First-principles data

| compound | space group | system | theory | highest single-atom vibrational wavenumber with all other atoms frozen [1/cm] | second-highest vibrational wavenumber from the single-atom partial Hessian (all other atoms frozen) [1/cm] | single-atom vibrational frequency in the softest direction with all other atoms frozen [1/cm] |
|---|---|---|---|---|---|---|
| 4H-SiC | P63mc | P on Si's site next to interstitial N, 4H polytype, charge 0, Cs symmetry, atom: the defect's P, with 1 N and 3 C as neighbours | r²SCAN | 701 | 518 | 517 |
| diamond cubic elemental silicon | Fd-3m, #227 | pair made of N at a substitutional site and Ge at a substitutional site, charge 0, C3v symmetry, atom: the defect's N, with 3 Si as neighbours | r²SCAN | 595 | 589 | 312 |
| monoclinic hafnium dioxide | - | pair made of N incorporated on the O sublattice and C incorporated on the O sublattice, charge +3, at a 3-fold site of O, C1 symmetry, atom: the defect's C, with 1 N and 2 Hf as neighbours | r²SCAN | 1540 | 444 | 309 |
| α-quartz SiO2 | P3221 | C on O's site next to interstitial Cu, charge -1, C1 symmetry, atom: the defect's C, with 3 Si as neighbours | r²SCAN | 1050 | 974 | 394 |